Relaxed structures from a DFT study of Ga on In's site beside a vacancy of Se in free-standing monolayer InSe

They can include metastable forms and reference structures, such as a clean host or a free molecule. Learned potentials proposed many of the starting structures, and made any amorphous part.

A slab (GaIn71Se71, charge +2), relaxed in r2SCAN+rVV10:
143
Lattice="24.0428 0 0 -12.0214 20.8217 0 0 0 21" pbc="T T F"
Se 4.057 2.306 7.78
Se 19.983 2.307 7.778
Se -2.009 5.833 7.806
Se 2.008 5.836 7.802
Se -7.997 16.171 7.825
Se 7.996 16.171 7.828
Se 12.02 16.159 7.808
Se -10.006 19.634 7.81
Se 10.003 19.636 7.809
Se -5.988 19.651 7.821
Se 5.986 19.651 7.823
Se -0.001 2.253 7.864
Se 8.026 2.312 7.865
Se 12.02 2.311 7.871
Se 16.015 2.312 7.867
Se 6.019 5.79 7.865
Se 10.02 5.781 7.873
Se 14.021 5.781 7.873
Se 18.021 5.791 7.865
Se 12.02 9.246 7.871
Se -4.011 9.264 7.866
Se -0.001 9.275 7.853
Se 4.009 9.264 7.868
Se 8.013 9.251 7.868
Se 16.028 9.251 7.869
Se -6.007 12.719 7.862
Se -2.003 12.73 7.861
Se 2.001 12.73 7.861
Se 6.004 12.719 7.863
Se 10.011 12.708 7.857
Se 14.03 12.709 7.858
Se -3.999 16.189 7.854
Se -0.001 16.195 7.861
Se 3.997 16.189 7.853
Se -1.998 19.664 7.863
Se 1.997 19.664 7.864
In 2.043 3.49 8.927
In 21.997 3.487 8.929
In -7.988 20.806 9.05
In 7.985 20.808 9.049
In 12.02 -0.002 9.15
In 6.038 3.478 9.12
In 18.004 3.479 9.12
In 8.032 6.949 9.15
In 0 6.972 9.1
In 4.029 6.961 9.126
In 20.012 6.962 9.125
In -2.008 10.43 9.139
In 2.006 10.43 9.139
In 6.021 10.416 9.147
In 10.02 10.401 9.147
In 14.021 10.402 9.147
In 18.02 10.416 9.147
In -4.007 13.881 9.14
In -0.001 13.887 9.142
In 4.005 13.882 9.14
In 8.011 13.865 9.132
In 12.02 13.852 9.121
In 16.03 13.866 9.131
In -6.004 17.337 9.112
In -2 17.348 9.139
In 1.999 17.348 9.14
In 6.001 17.336 9.113
In 10.011 17.297 9.069
In 14.031 17.294 9.069
In 12.021 20.728 9.055
In -3.998 20.813 9.13
In 3.996 20.812 9.132
In 10.029 3.473 9.151
In 14.011 3.474 9.151
In 12.021 6.941 9.155
In 16.009 6.949 9.151
In 2.405 3.714 11.688
In 21.634 3.711 11.691
Ga 12.02 20.27 11.657
In 4 0.01 11.825
In 20.039 0.012 11.825
In 6.06 3.483 11.918
In 10.029 3.472 11.938
In 14.011 3.473 11.938
In 17.982 3.484 11.918
In 12.02 6.941 11.943
In 0.001 6.968 11.883
In 4.047 6.987 11.924
In 8.033 6.951 11.937
In 16.008 6.95 11.938
In 19.993 6.988 11.922
In -2.004 10.432 11.924
In 2.001 10.432 11.924
In 6.026 10.426 11.935
In 10.019 10.404 11.935
In 14.021 10.404 11.935
In 18.015 10.425 11.934
In 12.02 13.847 11.911
In -4.01 13.889 11.927
In -0.001 13.891 11.929
In 4.008 13.889 11.927
In 8.019 13.877 11.921
In 16.023 13.878 11.921
In 10.028 17.272 11.858
In 14.016 17.269 11.858
In -6.015 17.352 11.898
In -2.005 17.352 11.925
In 2.004 17.352 11.926
In 6.012 17.351 11.899
In -4.02 20.81 11.917
In -0.001 20.818 11.937
In 4.017 20.81 11.919
Se -10.153 19.731 13.032
Se 10.15 19.734 13.034
Se 3.97 2.303 13.176
Se 8.004 2.302 13.206
Se 12.02 2.308 13.221
Se 16.036 2.303 13.205
Se 20.068 2.303 13.181
Se -1.99 5.769 13.187
Se 1.988 5.769 13.192
Se 6.007 5.781 13.205
Se 10.016 5.779 13.221
Se 14.025 5.779 13.222
Se 18.034 5.782 13.205
Se -0.001 9.241 13.193
Se -4.005 9.264 13.21
Se 4.003 9.265 13.209
Se 8.012 9.255 13.219
Se 12.02 9.254 13.217
Se 16.028 9.255 13.219
Se -6.017 12.738 13.208
Se -2.006 12.731 13.209
Se 2.004 12.732 13.208
Se 6.015 12.739 13.209
Se 10.017 12.726 13.204
Se 14.024 12.727 13.203
Se -8.033 16.221 13.187
Se -4.026 16.21 13.196
Se -0.001 16.202 13.207
Se 4.024 16.209 13.198
Se 8.033 16.222 13.185
Se 12.021 16.185 13.182
Se -6.079 19.681 13.167
Se -2.022 19.667 13.204
Se 2.019 19.667 13.205
Se 6.077 19.68 13.168

A slab (GaIn71Se71), relaxed in r2SCAN+rVV10:
143
Lattice="24.0428 0 0 -12.0214 20.8217 0 0 0 21" pbc="T T F"
Se -0.002 2.322 7.739
Se 3.989 2.335 7.827
Se 20.05 2.336 7.827
Se -1.995 5.795 7.841
Se 1.991 5.795 7.841
Se 5.993 19.664 7.85
Se 7.999 2.326 7.924
Se 12.019 2.327 7.935
Se 16.038 2.326 7.922
Se 6.005 5.788 7.894
Se 10.013 5.783 7.931
Se 14.025 5.783 7.931
Se 18.033 5.788 7.893
Se 8.008 9.248 7.921
Se 12.019 9.245 7.929
Se 16.03 9.248 7.92
Se -4.007 9.263 7.898
Se -0.002 9.286 7.862
Se 4.002 9.262 7.899
Se -6.013 12.724 7.911
Se -2.007 12.744 7.897
Se 2.002 12.744 7.897
Se 6.008 12.724 7.911
Se 10.011 12.711 7.913
Se 14.027 12.711 7.913
Se -8.01 16.186 7.878
Se -4.007 16.204 7.899
Se -0.002 16.211 7.905
Se 4.002 16.204 7.899
Se 8.006 16.186 7.877
Se 12.019 16.166 7.852
Se -10.025 19.662 7.87
Se -5.998 19.664 7.85
Se -2.004 19.68 7.909
Se 1.998 19.68 7.909
Se 10.022 19.662 7.869
In 4.021 0.029 9.088
In 20.018 0.029 9.086
In -0.002 0.088 9.055
In -1.97 3.473 9.139
In 1.966 3.473 9.138
In -3.982 6.931 9.148
In 3.977 6.93 9.149
In -0.002 6.961 9.126
In 10.024 17.339 9.116
In 14.015 17.339 9.118
In 8 0.002 9.172
In 12.019 0.008 9.195
In 16.038 0.002 9.171
In 5.96 3.471 9.163
In 10.004 3.471 9.208
In 14.034 3.471 9.207
In 18.077 3.471 9.161
In 7.996 6.932 9.194
In 12.019 6.932 9.208
In 16.042 6.932 9.193
In -6.004 10.407 9.187
In -1.997 10.422 9.162
In 1.993 10.422 9.163
In 5.999 10.407 9.188
In 10.01 10.399 9.197
In 14.028 10.399 9.197
In -8.014 13.883 9.179
In -4.008 13.891 9.177
In -0.002 13.894 9.176
In 4.003 13.891 9.177
In 8.009 13.883 9.178
In 12.019 13.872 9.17
In -6.017 17.367 9.152
In -2.007 17.365 9.179
In 2.002 17.365 9.179
In 6.012 17.367 9.151
Ga 12.017 20.647 11.694
In 3.966 0.054 11.862
In 20.072 0.054 11.86
In -1.532 3.31 11.925
In 1.53 3.312 11.925
In 18.186 3.466 11.949
In -3.947 6.881 11.932
In 3.943 6.883 11.933
In -0.003 6.961 11.912
In -1.998 10.418 11.948
In 1.993 10.418 11.948
In 10.051 17.339 11.897
In 13.986 17.34 11.898
In -6.034 17.384 11.938
In 6.029 17.383 11.937
In 7.968 0.009 11.959
In 12.019 0.01 11.979
In 16.071 0.009 11.958
In 5.853 3.466 11.952
In 9.976 3.464 11.994
In 14.063 3.464 11.993
In 7.979 6.919 11.98
In 12.019 6.924 11.994
In 16.059 6.919 11.979
In -5.994 10.395 11.972
In 5.989 10.396 11.973
In 10.006 10.395 11.982
In 14.032 10.395 11.982
In -8.021 13.894 11.966
In -4.013 13.897 11.961
In -0.002 13.896 11.962
In 4.008 13.897 11.961
In 8.016 13.894 11.966
In 12.019 13.868 11.957
In -2.014 17.371 11.964
In 2.009 17.371 11.964
Se -10.195 19.784 13.022
Se 10.188 19.783 13.022
Se 3.749 2.331 13.14
Se 20.29 2.331 13.139
Se 7.909 2.326 13.215
Se 12.019 2.324 13.25
Se 16.129 2.326 13.214
Se -1.935 5.681 13.151
Se 1.93 5.682 13.152
Se 5.954 5.768 13.236
Se 18.084 5.767 13.234
Se -3.979 9.215 13.212
Se 3.974 9.216 13.214
Se 16.044 9.241 13.249
Se -0.002 9.258 13.225
Se -6.015 12.73 13.233
Se -2.01 12.736 13.23
Se 2.005 12.736 13.231
Se 6.01 12.731 13.234
Se 10.014 12.726 13.24
Se 14.024 12.726 13.239
Se -8.052 16.242 13.214
Se -4.036 16.223 13.224
Se -0.002 16.216 13.235
Se 4.032 16.223 13.224
Se 8.046 16.242 13.214
Se 12.018 16.198 13.225
Se -6.101 19.7 13.208
Se -2.034 19.687 13.236
Se 2.03 19.688 13.236
Se 6.097 19.7 13.207
Se 9.996 5.781 13.261
Se 14.042 5.781 13.261
Se 7.995 9.242 13.25
Se 12.019 9.249 13.257

A slab (GaIn71Se71), relaxed in r2SCAN+rVV10:
143
Lattice="24.0428 0 0 -12.0214 20.8217 0 0 0 21" pbc="T T F"
Se 0.001 2.316 7.739
Se 3.99 2.332 7.821
Se 20.053 2.331 7.821
Se -1.992 5.792 7.833
Se 1.993 5.792 7.833
Se -5.996 19.66 7.849
Se 5.996 19.66 7.849
Se 8.001 2.323 7.922
Se 12.021 2.323 7.934
Se 16.041 2.322 7.921
Se 6.008 5.784 7.891
Se 10.015 5.779 7.931
Se 14.026 5.779 7.93
Se 18.035 5.783 7.89
Se 8.011 9.244 7.92
Se 12.021 9.241 7.931
Se 16.031 9.244 7.919
Se -4.006 9.259 7.893
Se 0 9.284 7.856
Se 4.005 9.259 7.894
Se -6.012 12.72 7.909
Se -2.006 12.741 7.893
Se 2.005 12.742 7.893
Se 6.011 12.72 7.91
Se 10.013 12.706 7.914
Se 14.029 12.706 7.914
Se -8.008 16.181 7.875
Se -4.006 16.201 7.897
Se -0.001 16.208 7.901
Se 4.005 16.201 7.896
Se 8.007 16.18 7.875
Se 12.021 16.16 7.852
Se -10.023 19.657 7.867
Se -2.002 19.676 7.906
Se 2.001 19.676 7.906
Se 10.024 19.656 7.869
In 4.023 0.027 9.084
In 20.021 0.026 9.085
In 0.001 0.082 9.054
In -1.969 3.471 9.133
In 1.97 3.472 9.136
In -3.979 6.927 9.141
In 3.978 6.927 9.143
In 0.001 6.957 9.118
In 10.025 17.333 9.116
In 14.018 17.334 9.115
In 6.015 17.363 9.15
In 8.002 -0.002 9.17
In 12.021 0.004 9.192
In 5.96 3.466 9.159
In 10.006 3.467 9.207
In 14.036 3.467 9.206
In 18.082 3.466 9.158
In 7.997 6.927 9.193
In 12.021 6.928 9.209
In 16.044 6.927 9.192
In -6.002 10.403 9.184
In -1.996 10.419 9.156
In 1.996 10.419 9.157
In 6.001 10.403 9.186
In 10.012 10.394 9.199
In 14.03 10.394 9.198
In -8.013 13.879 9.178
In -4.007 13.887 9.174
In 0 13.891 9.172
In 4.006 13.888 9.174
In 8.012 13.879 9.178
In 12.021 13.866 9.172
In -6.016 17.363 9.15
In -2.005 17.361 9.176
In 2.004 17.361 9.176
In 4.018 20.819 9.169
Ga 12.019 20.631 11.693
In 3.964 0.053 11.858
In 20.075 0.051 11.86
In -1.531 3.31 11.918
In 1.528 3.319 11.922
In 5.851 3.462 11.948
In 18.19 3.461 11.946
In -3.943 6.878 11.926
In 3.944 6.881 11.927
In 0 6.958 11.905
In -1.997 10.415 11.942
In 1.996 10.417 11.942
In 10.051 17.331 11.896
In 13.989 17.332 11.895
In -6.034 17.381 11.936
In 6.032 17.38 11.936
In 7.969 0.006 11.956
In 12.021 0.006 11.977
In 16.071 0.006 11.955
In 9.977 3.46 11.993
In 14.064 3.461 11.992
In 7.981 6.915 11.979
In 12.021 6.92 11.995
In 16.061 6.915 11.977
In -5.991 10.391 11.969
In 5.991 10.392 11.971
In 10.008 10.391 11.984
In 14.035 10.391 11.983
In -8.019 13.89 11.966
In -4.012 13.895 11.958
In -0.001 13.893 11.957
In 4.011 13.895 11.958
In 8.018 13.889 11.966
In 12.021 13.862 11.959
In -2.013 17.368 11.962
In 2.011 17.368 11.961
Se -10.192 19.776 13.023
Se 10.187 19.774 13.024
Se 3.745 2.33 13.137
Se 20.294 2.328 13.137
Se -1.931 5.679 13.146
Se 1.933 5.685 13.15
Se 7.909 2.323 13.212
Se 12.021 2.319 13.248
Se 16.133 2.323 13.211
Se 5.954 5.765 13.231
Se 18.089 5.763 13.229
Se -3.976 9.211 13.207
Se 3.975 9.213 13.209
Se 7.995 9.237 13.25
Se 16.047 9.236 13.248
Se 0 9.255 13.217
Se -6.012 12.726 13.231
Se -2.008 12.732 13.226
Se 2.006 12.733 13.226
Se 6.011 12.727 13.232
Se 10.015 12.721 13.242
Se 14.027 12.721 13.241
Se -8.05 16.238 13.214
Se -4.036 16.22 13.222
Se -0.001 16.212 13.232
Se 4.034 16.22 13.222
Se 8.047 16.236 13.215
Se 12.021 16.194 13.224
Se -6.102 19.698 13.204
Se -2.033 19.684 13.235
Se 2.031 19.684 13.235
Se 6.099 19.697 13.204
Se 9.997 5.777 13.261
Se 14.045 5.776 13.26
Se 12.021 9.245 13.258

A slab (GaIn71Se71, charge +1, net moment 1 μB), relaxed in r2SCAN+rVV10:
143
Lattice="24.0428 0 0 -12.0214 20.8217 0 0 0 21" pbc="T T F"
Se -0.001 2.261 7.753
Se 4.02 2.317 7.827
Se 20.022 2.316 7.826
Se 12.021 16.144 7.814
Se -7.997 16.167 7.84
Se 7.996 16.167 7.84
Se -10.009 19.628 7.813
Se 10.008 19.629 7.811
Se -5.988 19.654 7.824
Se 5.988 19.654 7.824
Se 8.01 2.319 7.895
Se 12.021 2.32 7.913
Se 16.032 2.319 7.895
Se -1.992 5.822 7.851
Se 1.992 5.822 7.852
Se 6.011 5.786 7.877
Se 10.016 5.777 7.911
Se 14.026 5.777 7.911
Se 18.031 5.787 7.877
Se 8.008 9.242 7.898
Se 12.021 9.236 7.903
Se 16.033 9.242 7.897
Se -4.003 9.262 7.885
Se 0 9.29 7.855
Se 4.003 9.262 7.885
Se -6.005 12.715 7.884
Se -2.003 12.74 7.88
Se 2.002 12.74 7.881
Se 6.004 12.715 7.884
Se 10.01 12.697 7.881
Se 14.032 12.697 7.881
Se -4 16.196 7.873
Se 0 16.206 7.881
Se 3.999 16.196 7.873
Se -2 19.675 7.887
Se 1.999 19.675 7.888
In -1.982 3.466 9.005
In 1.981 3.467 9.006
In 12.021 20.795 9.018
In 20.028 6.949 9.146
In -0.001 6.996 9.14
In 4.015 6.95 9.147
In 12.021 13.847 9.138
In 8.01 13.866 9.149
In 16.032 13.866 9.149
In 10.018 17.301 9.074
In 14.024 17.299 9.075
In -6.01 17.35 9.125
In 6.009 17.35 9.124
In -7.995 20.804 9.063
In 7.995 20.804 9.062
In 12.021 0.002 9.177
In 6.006 3.479 9.153
In 10.013 3.467 9.189
In 14.029 3.467 9.189
In 18.036 3.479 9.152
In 8.011 6.934 9.177
In 12.021 6.929 9.189
In 16.031 6.934 9.177
In -6.01 10.408 9.169
In -2.001 10.431 9.154
In 2 10.431 9.155
In 6.009 10.408 9.169
In 10.015 10.39 9.173
In 14.027 10.391 9.173
In -4.008 13.887 9.157
In -0.001 13.896 9.159
In 4.007 13.888 9.157
In -2.003 17.359 9.158
In 2.002 17.359 9.158
In -4.012 20.818 9.151
In 4.011 20.818 9.151
Ga 12.02 20.407 11.635
In 3.967 0.031 11.832
In 20.074 0.031 11.833
In -1.726 3.477 11.82
In 1.724 3.476 11.821
In 7.976 0.005 11.938
In 16.066 0.005 11.939
In 5.916 3.476 11.939
In 18.126 3.477 11.938
In -3.994 6.928 11.93
In 3.993 6.928 11.931
In -0.001 7.013 11.922
In -2.003 10.438 11.941
In 2.003 10.438 11.941
In 12.021 13.843 11.925
In -4.016 13.902 11.942
In -0.001 13.904 11.946
In 4.014 13.902 11.942
In 8.018 13.878 11.937
In 16.024 13.878 11.938
In 10.04 17.284 11.859
In 14.002 17.282 11.86
In -6.03 17.376 11.911
In -2.011 17.368 11.944
In 2.01 17.368 11.944
In 6.029 17.376 11.911
In 12.021 0.005 11.962
In 9.988 3.462 11.977
In 14.053 3.462 11.977
In 7.999 6.926 11.964
In 12.021 6.924 11.975
In 16.043 6.926 11.964
In -6.005 10.406 11.956
In 6.004 10.407 11.956
In 10.012 10.389 11.959
In 14.03 10.39 11.959
Se -10.179 19.735 13.007
Se 10.178 19.736 13.008
Se 3.776 2.334 13.092
Se 20.265 2.335 13.092
Se 7.93 2.316 13.213
Se 12.021 2.317 13.237
Se 16.112 2.316 13.212
Se -1.952 5.739 13.158
Se 1.951 5.739 13.158
Se 5.972 5.771 13.23
Se 10.002 5.776 13.247
Se 14.04 5.776 13.247
Se 18.07 5.771 13.229
Se -3.986 9.239 13.213
Se 3.985 9.24 13.214
Se 8.001 9.243 13.235
Se 12.021 9.246 13.239
Se 16.041 9.243 13.235
Se -0.001 9.289 13.23
Se -6.014 12.733 13.219
Se -2.01 12.749 13.219
Se 2.009 12.749 13.219
Se 6.014 12.734 13.219
Se 10.015 12.719 13.217
Se 14.026 12.719 13.217
Se -8.042 16.226 13.192
Se -4.037 16.226 13.206
Se 0 16.219 13.221
Se 4.036 16.226 13.206
Se 8.042 16.226 13.191
Se 12.021 16.179 13.189
Se -6.104 19.698 13.182
Se -2.034 19.684 13.219
Se 2.032 19.684 13.219
Se 6.103 19.698 13.182

A slab (GaIn71Se71, charge -1, net moment 1 μB), relaxed in r2SCAN+rVV10:
143
Lattice="24.0428 0 0 -12.0214 20.8217 0 0 0 21" pbc="T T F"
Se 0.043 2.264 7.744
Se 4.021 2.335 7.791
Se 1.998 5.807 7.831
Se 7.99 16.179 7.843
Se 12.02 16.176 7.828
Se -10.038 19.668 7.816
Se -6.013 19.669 7.844
Se 5.985 19.659 7.843
Se 9.995 19.659 7.814
Se 8.017 2.33 7.901
Se 12.035 2.325 7.922
Se 16.06 2.321 7.925
Se 20.081 2.317 7.864
Se -1.973 5.733 7.918
Se 6.019 5.795 7.874
Se 10.034 5.785 7.91
Se 14.05 5.778 7.928
Se 18.062 5.771 7.914
Se -3.996 9.226 7.923
Se 12.038 9.244 7.911
Se 16.047 9.236 7.925
Se -0.008 9.259 7.878
Se 4.003 9.266 7.88
Se 8.021 9.254 7.89
Se -6.014 12.71 7.918
Se -2.018 12.728 7.897
Se 1.987 12.73 7.887
Se 6 12.723 7.874
Se 10.018 12.714 7.882
Se 14.034 12.709 7.899
Se -8.024 16.187 7.875
Se -4.021 16.199 7.889
Se -0.019 16.204 7.892
Se 3.985 16.195 7.879
Se -2.016 19.679 7.897
Se 1.988 19.676 7.896
In 3.978 0.029 9.069
In 1.983 3.457 9.11
In 5.969 3.471 9.139
In 3.984 6.93 9.132
In 8.007 13.884 9.141
In 12.023 13.89 9.143
In -6.033 17.372 9.143
In 6.005 17.359 9.13
In 10.011 17.359 9.08
In 14.001 17.383 9.107
In 8.009 20.819 9.109
In 7.983 0.007 9.156
In 12.01 0.004 9.18
In 24.018 0.013 9.154
In -1.893 3.381 9.208
In 18.111 3.449 9.184
In 10.017 3.471 9.188
In 14.054 3.462 9.201
In -3.954 6.895 9.199
In 0.015 6.933 9.167
In 8.012 6.938 9.165
In 12.04 6.932 9.191
In 16.071 6.918 9.2
In -5.987 10.392 9.197
In -1.996 10.407 9.174
In 1.989 10.407 9.156
In 6.006 10.411 9.154
In 10.024 10.407 9.167
In 14.043 10.402 9.186
In -8.017 13.891 9.175
In -4.014 13.89 9.174
In -0.014 13.887 9.165
In 3.997 13.881 9.152
In -2.024 17.362 9.166
In 1.99 17.358 9.161
In 4.015 20.813 9.164
In 3.874 0.088 11.848
Ga 23.801 0.215 11.825
In 7.932 0.021 11.941
In 20.046 0.01 11.894
In 1.641 3.484 11.934
In 5.88 3.484 11.927
In 3.987 6.938 11.916
In 8.01 6.936 11.949
In 1.987 10.408 11.943
In 6.007 10.418 11.937
In 3.997 13.887 11.936
In 8.011 13.893 11.925
In 12.025 13.899 11.929
In -6.071 17.405 11.927
In 1.987 17.365 11.946
In 6.01 17.364 11.917
In 10.019 17.355 11.859
In 13.925 17.481 11.889
In 4.025 20.818 11.949
In 11.995 0.008 11.964
In -1.341 3.003 11.958
In 18.222 3.435 11.972
In 9.989 3.468 11.973
In 14.078 3.456 11.985
In -3.886 6.818 11.984
In -0.001 6.926 11.956
In 12.044 6.927 11.976
In 16.092 6.906 11.985
In -5.978 10.386 11.983
In -2.002 10.411 11.959
In 10.026 10.41 11.951
In 14.048 10.404 11.97
In -8.039 13.931 11.961
In -4.029 13.907 11.958
In -0.02 13.893 11.951
In -2.042 17.374 11.951
Se -10.308 19.904 12.984
Se 3.8 2.377 13.135
Se -1.887 5.555 13.133
Se 10.091 19.69 13.06
Se 7.929 2.338 13.2
Se 12.023 2.322 13.234
Se 16.127 2.31 13.211
Se 20.289 2.289 13.157
Se 2.018 5.81 13.218
Se 5.993 5.793 13.206
Se 10.017 5.789 13.237
Se -3.97 9.194 13.225
Se 16.048 9.237 13.247
Se -0.006 9.26 13.231
Se 4.006 9.263 13.201
Se 8.013 9.259 13.216
Se 12.03 9.254 13.234
Se -6.031 12.739 13.223
Se -2.026 12.742 13.227
Se 1.992 12.735 13.212
Se 6.009 12.737 13.208
Se 10.018 12.737 13.202
Se 14.016 12.734 13.224
Se -4.066 16.237 13.213
Se -0.028 16.216 13.218
Se 4.003 16.206 13.201
Se 8.021 16.212 13.181
Se 12.001 16.219 13.185
Se -8.103 16.287 13.182
Se -6.15 19.73 13.173
Se -2.064 19.693 13.217
Se 1.995 19.678 13.222
Se 6.034 19.662 13.208
Se 18.096 5.746 13.256
Se 14.056 5.777 13.25

A slab (GaIn71Se71, charge -2), relaxed in r2SCAN+rVV10:
143
Lattice="24.0428 0 0 -12.0214 20.8217 0 0 0 21" pbc="T T F"
Se 4.043 2.335 7.722
Se -10.017 19.643 7.723
Se 0.11 2.225 7.844
Se 1.985 5.816 7.803
Se 5.993 12.72 7.839
Se 10.021 12.707 7.844
Se -8.018 16.173 7.845
Se 7.979 16.168 7.808
Se 12.023 16.172 7.798
Se -6.014 19.674 7.827
Se 9.975 19.651 7.757
Se 8.033 2.335 7.874
Se 12.055 2.328 7.91
Se 16.092 2.327 7.941
Se 20.123 2.32 7.912
Se 6.015 5.795 7.855
Se 10.045 5.784 7.885
Se 14.068 5.774 7.922
Se 18.091 5.761 7.948
Se -3.985 9.206 7.937
Se -0.012 9.241 7.902
Se 12.048 9.237 7.885
Se 16.061 9.224 7.919
Se 3.999 9.269 7.858
Se 8.024 9.25 7.857
Se -6.006 12.699 7.903
Se -2.016 12.721 7.891
Se 1.983 12.728 7.873
Se 14.043 12.698 7.867
Se -4.018 16.197 7.866
Se -0.018 16.205 7.878
Se 3.983 16.198 7.863
Se -2.009 19.682 7.876
Se 1.999 19.681 7.887
Se 6.001 19.669 7.859
Se -1.961 5.701 7.988
In 3.943 0.046 9.016
In 10.006 17.372 9.034
In 7.982 0.014 9.129
In 5.957 3.455 9.105
In 3.962 6.921 9.106
In 8.012 6.932 9.134
In 1.99 10.402 9.149
In 6.006 10.408 9.121
In 10.028 10.402 9.132
In -8.014 13.886 9.15
In 3.998 13.88 9.129
In 8.006 13.877 9.102
In 12.027 13.889 9.103
In -10.035 17.403 9.066
In -6.038 17.374 9.113
In -2.026 17.366 9.145
In 1.992 17.362 9.147
In 6.012 17.357 9.115
In 8.051 20.813 9.134
In 12.015 0.005 9.165
In 18.151 3.438 9.225
In 2.066 3.48 9.187
In 10.027 3.47 9.167
In 14.075 3.458 9.199
In 0.037 6.907 9.212
In 12.049 6.926 9.171
In 16.091 6.908 9.204
In -5.975 10.385 9.194
In -1.994 10.402 9.185
In 14.052 10.397 9.163
In -4.013 13.892 9.159
In -0.014 13.887 9.153
In 12.017 20.725 9.202
In 4.027 20.815 9.168
In -1.825 3.34 9.303
In -3.931 6.885 9.256
In 3.812 0.121 11.805
In 9.991 17.32 11.813
In 7.917 0.033 11.912
In 11.988 0.01 11.95
In 20.066 0.009 11.928
Ga 23.687 0.189 11.867
In 5.858 3.478 11.894
In 8.011 6.933 11.917
In 3.984 6.962 11.89
In 1.989 10.414 11.935
In 6.012 10.423 11.902
In 10.03 10.405 11.916
In 14.054 10.403 11.947
In -8.046 13.944 11.934
In -4.036 13.923 11.943
In -0.024 13.903 11.938
In 3.997 13.888 11.914
In 8.003 13.874 11.885
In 12.03 13.894 11.887
In -6.09 17.419 11.895
In -2.052 17.384 11.93
In 1.983 17.37 11.932
In 6.011 17.358 11.902
In 13.911 17.523 11.851
In 16.044 -0.002 11.952
In -1.186 2.819 12.005
In 18.257 3.425 12.015
In 9.99 3.469 11.951
In 14.087 3.454 11.983
In 1.606 3.574 12.016
In -3.861 6.836 12.044
In -0.015 6.916 12.008
In 12.049 6.924 11.955
In 16.105 6.902 11.988
In -5.979 10.401 11.979
In -2.007 10.425 11.969
Se -10.33 19.906 12.981
Se 3.812 2.387 13.132
Se 12 16.208 13.129
Se -8.118 16.296 13.147
Se 10.03 19.571 13.102
Se -6.18 19.751 13.116
Se 7.932 2.348 13.171
Se 12.021 2.324 13.22
Se 16.121 2.308 13.22
Se 20.296 2.277 13.202
Se -1.901 5.598 13.2
Se 5.997 5.797 13.165
Se 10.019 5.792 13.213
Se 14.053 5.779 13.243
Se -3.983 9.239 13.247
Se 16.045 9.244 13.237
Se -0.003 9.293 13.234
Se 4.025 9.291 13.183
Se 8.018 9.259 13.182
Se 12.031 9.254 13.207
Se 1.991 12.75 13.197
Se 6.008 12.733 13.181
Se 10.02 12.731 13.162
Se 14.015 12.733 13.196
Se -6.041 12.76 13.208
Se -2.032 12.769 13.22
Se -0.037 16.228 13.201
Se 3.995 16.204 13.182
Se 8.003 16.169 13.156
Se -4.08 16.256 13.191
Se 6.018 19.646 13.201
Se -2.079 19.701 13.195
Se 1.981 19.678 13.214
Se 18.091 5.753 13.278
Se 2.06 5.908 13.275
